Simulation summary

[r2SCAN] near-interface interstitial O atom in the Al2O3-on-GaN(0001) stack, 2.9 Å into the amorphous Al2O3 from interface 2, the N face, (000-1), of GaN against Al2O3, bonded to 2 Al + 1 O at charge 0, bonded to 4 Al at charge -2, Fermi level at the VBM of GaN, against O2 molecules (remark: one site in one model; not checked against measurements): defect formation energy in charge state 0 = 0.92 eV
[optB88-vdW//rev-vdW-DF2] reaction HCl* → Cl* + H* on Si-terminated IrSi(011) (axes b < a < c) precovered with 5.1 OH per nm², A = 1.57 nm² (remark: not checked against measurements): energy change of the surface reaction, each species adsorbed on its own = -0.64 eV
[PBE0-D3(BJ)//ωB97X-D3(BJ)] gas-phase reaction Al(CH3)ClI + HI → AlClI2 + CH4: ΔHr(T = 298 K) = -131.4 kJ mol⁻¹
[r2SCAN] ordered Hf0.5Zr0.5O2 (Pc, no. 7), zirconium–oxygen divacancy (v_{Zr}–v_{O}), O site, 1 Hf + 2 Zr neighbours at a mean 2.11 Å, net moment 1 μB at charge -1 and 0 μB at charge -2 (remark: one charge is never the lowest (negative U); the carrier changes its orbital on the way; from an extrapolated curve; such barriers missed their lab check, and real ones can be far lower): classical barrier to electron trapping by the defect in charge state -1, from configuration-coordinate curves = 0.98 eV
[HSE06] Ge vacancy near the SiO2/Si0.75Ge0.25(001) interface (Si0.75Ge0.25 strained to Si), depth in Si0.75Ge0.25 = 6.1 Å relative to interface 2, first-shell neighbours 1×Ge, 3×Si (remark: one site in one model; a nearby site is lower; a lower state of another sort isn't counted; not converged with the cell's size; this method missed its lab check): Et − Ev (0/-1), Si0.75Ge0.25 = 0.45 eV, E_CBM(Si0.75Ge0.25) − ε(0/-1) = 0.46 eV, (0/-1) charge transition level above the VBM of amorphous SiO2 = 4.86 eV, separation between the amorphous SiO2 conduction-band edge and the 0/-1 trap level, EC − Et = 2.61 eV, Et − Ev (-1/-2), Si0.75Ge0.25 = 0.75 eV, E_CBM(Si0.75Ge0.25) − ε(-1/-2) = 0.17 eV
[rev-vdW-DF2] hydroxylated (101) face of α-cristobalite SiO2 with 4.9 OH nm⁻² present as single silanols, band of the Al-O stretch of O bonded to Al and Hf (mixed with the Hf-O stretch of OH bonded to Hf; one mode per cell) at the reacting site after the step Hf-O-H* + AlMe3 → Hf-O-AlMe2* + CH4 (earlier: HfCl4 binds at O-H and loses Cl as HCl, then H2O replaces the grafted group's Cl with OH, releasing HCl (three times)), simulation cell of 1.6 nm² (remark: such values missed their lab check in r2SCAN+rVV10; the product may have lower forms; less sure, as it couples to atoms that were held): harmonic vibrational frequency = 626 1/cm
[r2SCAN+rVV10//rev-vdW-DF2] reaction BH3* → BH2* + H* on Rh(211) precovered with 1.7 hfac per nm², 1.78 nm² cell, hfac: hexafluoroacetylacetonate (remark: the same calculation in rev-vdW-DF2 missed its lab check on clean surfaces' barriers; the layer has a lower arrangement that the search missed; the search may have missed a lower arrangement of the layer; any barrier to entering the layer is left out; the slab's lower magnetic state isn't used): apparent activation barrier, referenced to the gas-phase reactant = -2.70 eV
[RPBE//rev-vdW-DF2] reaction Ni(EtCp)2* → Ni(EtCp)* + (EtCp)* on Al-terminated Ni2Al3(10-11) (remark: this method puts whole depositions too far uphill): energy change of the surface reaction, each species adsorbed on its own = -2.78 eV
[RPBE] transport of a substitutional Ti atom with an accompanying vacancy on the Ni sublattice along the Σ3 (112)[1-10] symmetric tilt grain boundary of CsCl-prototype NiAl (remark: not checked against measurements; may depend on the cell's width): ΔE_seg (reference: same defect in bulk NiAl, negative = segregation favored) = -0.63 eV
[LDA] N-substituted o-ZrO2 (Pca2₁, polar) with N on 3.12% of anion sites and compensating vacancies on 1.56% of O sites, Zr32O61N2 supercell in its lowest-energy orientation, clamped to the +2% biaxially strained (001) plane of the polar phase (remark: not checked against measurements): shortest cell edge in the pseudocubic setting = 4.953 Å, middle pseudocubic lattice parameter = 5.120 Å, longest pseudocubic lattice constant = 5.312 Å
[RPBE-D3//r2SCAN+rVV10] pyridine adsorbed on bare amorphous Al2O3, coverage 0.90 per nm², intact (remark: not checked against measurements; one small patch, and a learned potential made the glass; a bond of the surface opens): ΔE_ads (negative means binding) = -1.50 eV
[RPBE on rescaled r2SCAN geometries] cubic NZr (Fm-3m, no. 225), freestanding 2.98-nm-thick (100)-oriented thin film, 13-monolayer film, J ∥ [011], 300 K (remark: not checked against measurements): Sharvin conductance per unit width with EF shifted by -0.2 eV = 36.5 G₀/nm, Sharvin conductance per unit width with EF shifted by -0.1 eV = 38.0 G₀/nm, Sharvin conductance per unit width with EF shifted by +0.1 eV = 39.6 G₀/nm, Sharvin conductance per unit width with EF shifted by +0.2 eV = 41.2 G₀/nm
[ωB97X-D3(BJ)] gas-phase SiF3CH2CH3 + Zn(C2H5)2 ligand-exchange product complex before dissociation into SiF2(CH2CH3)2 and Zn(C2H5)F, 2S+1 = 1: Si–F separation for the bond that undergoes scission in the reaction = 3.05 Å, MBO(Si–F) for the bond broken during the reaction = 0.03, Zn–C separation for the bond that undergoes scission in the reaction = 4.24 Å, MBO(Zn–C) for the bond broken during the reaction = 0.00, Si-C internuclear distance for the bond formed in going from reactants to products = 1.84 Å, Si-C Mayer bond order (bond formed by the reaction) = 1.13
[PBEsol] a-InGaZnO4 surface at a coverage of 6.9 OH/nm², band of the rock of SiH2 bonded to two O (mixed with the bend of OH bonded to Ga and Si; one mode per cell) at the reacting site after the step O-SiH2(NHtBu)* + H2O → O-SiH2(OH)* + tBuNH2 (earlier: SiH2(NHtBu)2 binds at O-H and loses NHtBu as tBuNH2), simulation cell of 1.2 nm² (remark: such values missed their lab check in r2SCAN+rVV10; one small patch, and a learned potential made the glass; the product may have lower forms): harmonic vibrational frequency = 640 1/cm
[HISS + one-dimensional multiphonon theory with HSE06 coupling] hexagonal La2O3, Ge substitutional on La (Ge_{La}), spin-polarized, total moment 0 μB at charge state +1 and 1 μB at charge state 0 (remark: one charge is never the lowest (negative U); the carrier changes its orbital on the way; from an extrapolated curve; other routes probably dominate; such values missed their lab check badly, and real capture can be far faster): direct multiphonon electron capture cross-section at 300 K, charge state +1 = 2.7e-17 cm²
[ωB97M-V/C-PCM//B3LYP-D4] the aqueous cleavage of the Si-O bond of Si(OSiH3)2(O⁻)-OSiH3 (a cluster model of SiO2 in an alkali) by water (helped by H3PO4), 3 further explicit waters, etchant at 1 mol/L, associative path (remark: this method missed its lab check): G_rel of the reactant complex (RC) at 25 °C, with the infinitely separated reactants set to zero = -62.7 kJ mol⁻¹, Gibbs free energy of the first intermediate (adduct) relative to the separated reactants at 25 °C = -14.1 kJ mol⁻¹, ΔG(separated reactants → TS2) at 25 °C (H transfer) = -11.9 kJ mol⁻¹, Gibbs free energy of the second intermediate (adduct) relative to the separated reactants at 25 °C = -22.2 kJ mol⁻¹, relative free energy ΔG of the adduct INT3 at 25 °C with the separated reactants as reference = -15.7 kJ mol⁻¹, Gibbs free energy of the fourth transition state (Si-O bond cleavage) relative to the separated reactants at 25 °C = -9.6 kJ mol⁻¹
[r2SCAN] Ta diffusion along the bcc Mo Σ5[001](210) STGB (remark: this method missed its lab check): barrier to tantalum migration by an interstitial or interstitialcy mechanism along [001] = 1.33 eV
[rev-vdW-DF2] Si2H6* → SiH3SiH2* + H* on Si-terminated PtSi(011) (b < a < c) with 6.3 Cl nm⁻² preadsorbed, A = 1.58 nm² (remark: this method missed its lab check on clean surfaces' barriers; the clean surface was searched harder than the layer; it binds differently on the clean surface): coverage-induced shift of the transition-state energy from its clean-surface value, both relative to the gas phase = 0.32 eV
[r2SCAN] aluminum interfacial diffusion at the coincidence-lattice interface of Mo(110) against Ti-terminated TiN(111), 14:13 lattice match, 0.8° rotation, strains of 0.2% and -2.7% in TiN (remark: this method missed its lab check; an idealized interface): diffusion barrier of the Al_MoV_Mo pair along [-111] = 1.52 eV, diffusion barrier of the Al_MoV_Mo pair along [1-12] = 1.52 eV
[HSE06] interstitial O near SiO2 on the (0001) and (000-1) faces of 4H-SiC, 2.2 Å into the 4H-SiC from interface 2, the C face, (000-1), of 4H-SiC against SiO2, bonded to 3 Si at charge +2, bonded to 1 C + 2 Si at charge -2 (remark: one site in one model; involves a charge that breaks a bond of the interface's own; the defect moves or rebonds away from this site; its depth differs with its charge; this method missed its lab check): A_iso(C-13) at the site of maximum spin density, q = +1 = 82.6 MHz
[rev-vdW-DF2] gaseous Cr(C8H11N)(CO)3 (C8H11N has SMILES CN(C)c1ccccc1), from the P-1 crystal, 4 f.u. per primitive cell: dipole moment magnitude = 7.23 D, lowest ω_harm = 22 1/cm, mean r(Cr–C) = 2.098 Å
[HSE06] cubic Y2O3 (Ia-3), Co on Y's site, on the Y site with 6 O neighbours at a mean 2.28 Å, net spin 4 μB at charge 0 and 3 μB at charge -1 (remark: such energies were too low in their lab check): classical (Franck-Condon) emission energy for radiative electron capture at charge 0 = 2.38 eV, vertical photoionisation energy for electron release from charge state -1 = 4.72 eV
[HSE06 (relaxed in HSE06)] F_i defect in amorphous In-Ga-Zn oxide, cation ratio In:Ga:Zn = 1:2:1, averaged over sites (remark: a learned potential made the glass; not checked against measurements; a lower hop is often missed; one hop doesn't show how mobile it is): lowest single-hop migration barrier of F, charge -1 = 0.92 eV
[rev-vdW-DF2//r2SCAN+rVV10] HfF4 (-111), ligand transfer F* + SiCl2(CH3)2 → Cl* + SiFCl(CH3)2, which hands Cl to a top Hf atom (originally bonded to 6 F), cell area 1.78 nm² (remark: not checked against measurements): binding energy of the reactant on the surface before reaction (negative if bound) = -0.39 eV, E_rxn, isolated reactants to isolated products = -0.20 eV, energy of reaction from the isolated reactants to the adsorbed products, without desorption = -0.27 eV, energy change on desorption of the gaseous product = 0.07 eV
[PBEsol] magnesium- and tin-codoped wurtzite GaN, with 4.17% and 4.17% of cation sites occupied, respectively, zero external stress, single Ga44Mg2Sn2N48 SQS cell, concerted ferroelectric switching via layered hexagonal geometry (remark: the same calculation in r2SCAN+rVV10 missed its lab check; real films switch at far lower fields): forward-switching intrinsic Ec, from the steepest gradient of the energy–polarization path = 37.4 MV/cm, ideal coercive field from the steepest point of the switching energy profile, backward = 37.0 MV/cm
[r2SCAN+rVV10] monoclinic (P21/c) Hf0.5Zr0.5O2 with N on 3.12% of the anion sites and compensating vacancies on 1.56% of the O sites, clamped to the polar phase's (111) plane at +2% biaxial strain, in its own lowest orientation, one quasi-random Hf16Zr16O61N2 cell: ECN(Hf) = 6.6, average bond distance of Hf to its bonded neighbors = 2.123 Å, ECN(Zr) = 6.6, average bond distance of Zr to its bonded neighbors = 2.140 Å, ECN(O) = 3.4, average bond distance of O to its bonded neighbors = 2.129 Å
[optB86b-vdW on r2SCAN geometries] cubic AlOs (Pm-3m, no. 221), Be substitutional on Al (Be_{Al}), Δμi ≤ 0 and vacancy E_f ≥ 0 as the only bounds on the rich limits, no limits from other compounds (remark: not checked against measurements): dissolution energy of Be from bulk Be (Os-rich) = 0.35 eV, dissolution energy of Be from bulk Be (Al-rich) = 1.09 eV
[CCSD(T)//ωB97X-D3(BJ)] gas-phase protolysis InCp + CH3C(O)OH → In(CH3C(O)O) + CpH (remark: the same calculation in ωB97M-V missed its lab check on activation energies; its basis overbinds saddles with such heavy atoms, so the barrier is probably too low): ΔH‡(298 K) relative to separated reactants on the singlet surface = 56.6 kJ mol⁻¹
[ωB97M-V/C-PCM//B3LYP-D4] aqueous reaction of H3PO4 with TiF3-NH2 (a model cluster for the oxidised surface of titanium nitride) that breaks the Ti–N bond, microsolvated by 3 extra waters, 1 mol/L etchant, metal binds the entering ligand first (remark: this method missed its lab check; includes the metal's uptake of water; the metal may hold too few waters): G_rel of the reactant complex (RC) at 25 °C, with the infinitely separated reactants set to zero = -111.7 kJ mol⁻¹, ΔG‡(TS1) vs. separated reactants (Ti–O formation, 25 °C) = -70.6 kJ mol⁻¹, Gibbs free energy at 25 °C of intermediate Int1 (after the metal binds a new ligand other than water, before bond cleavage) referenced to the infinitely separated reactants = -89.9 kJ mol⁻¹, ΔG(separated reactants → TS2) at 25 °C (H transfer) = -71.5 kJ mol⁻¹, relative Gibbs energy ΔG of INT2 (bond uncleaved, incoming non-water group bound to the metal, 25 °C, separated reactants as zero) = -125.1 kJ mol⁻¹, Gibbs free energy of TS3 (Ti-N bond cleavage and H transfer) relative to the separated reactants at 25 °C = -78.7 kJ mol⁻¹
[PBEsol] Co migration along the hcp Ru (11-22)[1-100] symmetric tilt GB (remark: the same calculation in r2SCAN missed its lab check): energy of Co in the substitutional position above its ground-state configuration there = 0.00 eV, relative energy of the substitutional Co–vacancy pair on Ru sites, referenced to the most stable Co state there = 2.46 eV, excess energy of interstitial or interstitialcy Co over the most favorable Co state there = 2.60 eV
[r2SCAN] near-interface interstitial H atom in the HfO2-on-GaN(0001) stack, 1.0 Å inside the amorphous HfO2 from interface 1, where it meets the Ga face (0001) of GaN, charge +1 geometry bonded to 1 O, charge -1 geometry bonded to 2 Hf (remark: one site in one model; the H stays a proton, with its electrons on the stack's own atoms; not converged with the cell's size; the same calculation in HSE06 missed its lab check): effective correlation energy U_eff at charge state 0 = -2.41 eV
[r2SCAN+rVV10 on r2SCAN geometries] an extra Rh atom in amorphous sp²-bonded BN, charge 0, mean over cells' lowest sites (remark: not checked against measurements; the glass is a bond-switching model; the guest binds to a flaw of the glass in some cells; the glass settled further in some cells): solution energy with respect to elemental bulk Rh = 1.17 eV, solution energy referenced to the isolated Rh atom = -4.62 eV